Calculated properties

LAK on r²SCAN geometries run on amorphous InGaZnO4 (cooled at 270 K/ps), O atom (bonded to 2 In and 1 Ga; 3.08 Å from the defect) at an O vacancy (charge 0; the missing O was bonded to 2 In, 1 Ga and 1 Zn; nearest metals Ga at 1.6 Å, In at 1.9 Å, Zn at 2.0 Å, In at 2.3 Å and In at 3.6 Å) (remark: such values missed their lab check; a learned potential made the glass) finished: quadrupole coupling C_Q of ¹⁷O = 3.48 MHz
DFT-r2SCAN run on amorphous Ga-Zn-O with Ga:Zn = 1:1, O atom (bonded to 4 Zn at 1.94 to 2.11 Å), defect-free, quenched sample 2 (remark: such values missed their lab check; a learned potential made the glass) finished: quadrupole coupling C_Q of ¹⁷O = -2.80 MHz, field-gradient asymmetry η = 0.42
DFT-r2SCAN run on amorphous oxide with a metal composition of In:Ga:Zn = 4:1:1, O atom (bonded to 2 In and 1 Ga at 1.84 to 2.32 Å), defect-free, quenched sample 4 (remark: such values missed their lab check; a learned potential made the glass; the sign means little, as η is near 1) finished: quadrupole coupling C_Q of ¹⁷O = 3.27 MHz, field-gradient asymmetry η = 0.93
r²SCAN with semicore states run on amorphous In-Zn-O with In:Zn = 1:5, O atom (bonded to 2 In and 2 Zn at 2.05 to 2.26 Å), defect-free, quenched sample 2 (remark: such values missed their lab check; a learned potential made the glass) finished: quadrupole coupling C_Q of ¹⁷O = 2.95 MHz